| compound | space group | system | functional | remark | result |
|---|---|---|---|---|---|
| amorphous gallium zinc oxide with an atomic Ga:Zn ratio of 1:2 | - | Zn atom (bonded to 4 O; 2.65 Å from the defect) at interstitial H (charge -1; as a hydroxyl; nearest metals Zn at 2.2 Å, Zn at 2.4 Å, Zn at 2.5 Å, Zn at 2.6 Å and Zn at 2.7 Å) | r2SCAN meta-GGA | not checked against measurements; a learned potential made the glass; metals trap two of the electrons, and in HSE06 such forms are almost never as stable as charge +1; includes a lasting rearrangement of the glass; without the cell's charged background, about 0.2 eV higher per unit of positive charge; with the core hole its sign may differ | ΔEB(Zn 1s, initial state) with respect to the pristine-film Zn average -0.35 eV; initial-state contribution to the Zn 1s binding energy shift, referenced to the same atom with no defect present -0.18 eV |
| GaN | P63mc | recoiling Ga atom, wurtzite structure, bonded to 4 N, 192-atom cell at 0 K, kicked along [-0.73 1 -0.27 -0.28], 43° from pointing at a bonded neighbour, on a line that passes 1.0 Å from the N atom 3.6 Å ahead, one trajectory after a recoil of 61.6 eV | r2SCAN molecular dynamics | - | E_kin of the PKA at 58.05 fs 1.31 eV; E_kin of the PKA at 85.77 fs 0.80 eV |
| Pt(111)-(2×2)-O (θ = 1/4, fcc sites) | - | surface O atom (bonded to H and Pt; 0.9 Å above the adsorbate-free surface's top heavy atom) beside the adsorbed product of the step Pt(MeCp)Me3 → C9H15Pt* + H* (Pt(MeCp)Me3 dissociates at a C-H bond of the ring's methyl), 0.94 nm⁻² coverage | r2SCAN on r2SCAN+rVV10 geometries | the program warned about the relaxation's electronic state; the product may have lower forms | Bader atomic charge q(O) in the electronic ground state -1.05 e; Bader atomic charge q(O) in the core-hole final state, hole charge counted -0.78 e |
| SiBr4 adsorbed on bare monoclinic HfO2(-111) | - | coverage 0.76 per nm², reacted: split into SiBr3 (on Hf and O) and Br (on Hf), 1 Br-Si bond opened | r2SCAN+rVV10 | not checked against measurements; other products may be lower | reactive adsorption energy from the gas (negative if exothermic) -3.16 eV |
| HCO adsorbate on Ru(0001) predosed with 1.3 cod per square nanometre | - | 1.59 nm² cell, cod: 1,5-cyclooctadiene | optB88-vdW//rev-vdW-DF2 | the same calculation in rev-vdW-DF2 missed its lab check on clean surfaces | E_form (ref. CH4(g), H2O(g), H2(g)) 1.09 eV |
| a-SiO2 (free OH areal density 1.4 nm⁻²) | - | one impact of a neutral 25 eV O atom, incident along the normal, aimed at a point 0.1 Å from the highest Si atom, on a line that passes 1.28 Å from O at the top and 1.96 Å from H 0.1 Å above the top, slab at 0 K | r2SCAN+rVV10 on r2SCAN geometries | not checked against measurements; one trajectory, not a mean; a learned potential made the glass | total-energy difference, final state (relaxed slab, departed species at rest) minus initial state (undisturbed slab, free projectile) 2.74 eV |
| polar orthorhombic (Pca21) HfO2 with Y on 6.25% of the cation sites and compensating vacancies on 1.56% of the O sites | - | uniform switching with polar-spacer interchange, (111) film, ε_biax = -2%, one quasirandom Hf30Y2O63 cell | HSE06 on r2SCAN+rVV10 geometries | not checked against measurements | ΔEsw (switching barrier) 51.1 meV per formula unit |
| In_Si defect near the interface between amorphous SiO2 and the amorphous InGaZnO4 beneath it | - | 5.8 Å into the amorphous SiO2 from interface 2, at a site bonded to 4 O, Fermi level at the VBM of amorphous InGaZnO4, against tetragonal In and Si | HISS | one site in one model; a hybrid's energy for a metal is a doubtful reference; not checked against measurements | E_form(q = 0) 8.24 eV; E_form(q = -1) 9.53 eV |
| amorphous mixed oxide of indium, gallium and zinc in the atomic proportions 4:1:1 | - | 10 non-hydroxyl O atoms (those within 4 Å of the defect) at interstitial H (charge -1; as a hydroxyl; nearest metals In at 2.5 Å, In at 2.5 Å, Zn at 2.5 Å, In at 2.8 Å and In at 3.0 Å) | r2SCAN meta-GGA | not checked against measurements; a learned potential made the glass; metals trap two of the electrons, and in HSE06 such forms are almost never as stable as charge +1; includes a lasting rearrangement of the glass; without the cell's charged background, about 0.2 eV higher per unit of positive charge | mean initial-state chemical shift in O 1s binding energy with respect to the same sites in the defect-free host 0.13 eV |
| cubic ruthenium aluminide | Pm-3m | vacancy-mediated migration of Y, substitutional on the Ru site, paired with V_Ru | r2SCAN meta-GGA | not checked against measurements | solute–vacancy binding enthalpy at 0 K (positive when the pair is bound) 0.25 eV |
| Hf diffusion along the coincidence interface of Cu(111) with bcc Ta(110) | - | matched at 14:10 surface cells, rotated by 10.2°, Ta strained by 3.1% and -2.7% | r2SCAN meta-GGA | this method missed its lab check; an idealized interface | Q along [-101] (formation + migration) 1.72 eV; Q along [1-21] (formation + migration) 1.72 eV; minimum activation energy over directions, referenced to bulk diffusion 0.07 eV; ΔQ + E_seg for the direction of lowest activation energy, with ΔQ = Qgb − Q_bulk -0.35 eV |
| Ir(111), with a quarter layer of O in fcc hollows (2×2) | - | band of the antisymmetric Pt-C stretch of CH bonded to two C and Pt (mixed with the skeletal bend at CH bonded to two C and Pt; one mode per cell) at the reacting site after the step Pt(MeCp)Me3 → C9H15Pt* + H* (Pt(MeCp)Me3 dissociates at a C-H bond of the ring's methyl), 1.0 nm² cell | r2SCAN+rVV10 | the product may have lower forms | average length of the bonds undergoing the stretching vibration 2.346 Å; longitudinal Cartesian force constant between the bonded atoms 2.7 eV/Å²; assigned motion's contribution to the vibrational band 30 % |